{"formula": "tetragonal (P42/nmc) HfO2 with Sn on 6.25% of the cation sites", "case": "clamped to the polar phase's (001) plane at 0% biaxial strain, in its own lowest orientation, one quasi-random Hf30Sn2O64 cell", "xc": "r2SCAN+rVV10", "remark": "the tetragonal cell is distorted, and is tetragonal only on average", "mean Born effective charge of Sn [e]": 4.37, "mean Born effective charge of Hf [e]": 5.23, "mean Born effective charge of O [e]": -2.59}
{"formula": "surface reaction MoO₂Cl₂* → MoO₂Cl* + Cl* over Si-terminated Mo₃Si(110) with a preadsorbed Cl density of 7.4 per nm²", "case": "1.35 nm² surface supercell", "xc": "harmonic transition-state theory on rev-vdW-DF2", "remark": "this method missed its lab check on clean surfaces' barriers; the layer rearranges into a higher form than its reference, and a lower one may exist; the barrier may be too high, as the path starts above the reactants' lowest state; the saddle is mainly another motion than the bond's breaking; may be too fast, as any rise to the separated fragments isn't counted", "log10 of the forward rate constant in s⁻¹ (200 °C)": -3.6, "log10 of the forward rate constant in s⁻¹ (300 °C)": -0.7, "log10 of the forward rate constant in s⁻¹ (400 °C)": 1.3}
{"formula": "Ti₃AlC–monoclinic HfO₂–Ti₃AlC junction with all three layers (001)-oriented", "case": "added Y atom (bonded to 6 O at 2.16 to 2.46 Å and 1 Al at 3.41 Å; 2.9 Å into the monoclinic HfO2(001) from the electrode's outer plane) at Y on Hf's site (2.9 Å into the monoclinic HfO2(001) from the electrode's outer plane) in a stack", "xc": "LAK ΔSCF on r2SCAN geometries", "remark": "atoms' shifts narrowly missed their lab check; one small model of the interface; the stack's own moments are left out; a final state screened by an electron from the metal, up to 1 eV under the poorly screened one; the oxide's binding energies are probably too high", "difference of the Y 3d binding energy from that of gaseous YF3 (the solid's counted from the Fermi level, and the gas's from the vacuum level) [eV]": -8.20}
{"formula": "TiN(111)/o-Hf₀.₅Zr₀.₅O₂/TiN(111) capacitor with 5.6 excess O atoms/nm²", "case": "Zr atom (bonded to 7 O at 2.00 to 2.53 Å and 1 N at 2.39 Å; bonded to the added N; 2.8 Å into the orthorhombic Hf0.5Zr0.5O2 from the electrode's outer plane that the polarization points away from) at interstitial N (1.4 Å outside the electrode's outer plane that the polarization points away from) in a stack", "xc": "PBEsol ΔSCF on r2SCAN geometries", "remark": "atoms' shifts narrowly missed their lab check; one small model of the interface; the oxide has a head-to-head domain wall; includes a wider rearrangement of the stack; atoms move off their sites; without the defect, a final state screened by an electron from the metal, up to 1 eV under the poorly screened one; a final state screened by an electron from the metal, up to 1 eV under the poorly screened one", "core-level Zr 3d binding-energy shift (relative to the same atom without the defect) [eV]": -0.32, "initial-state part of the Zr 3d shift (relative to the same atom without the defect) [eV]": -0.58, "final-state (screening) part of the Zr 3d shift (relative to the same atom without the defect) [eV]": 0.26}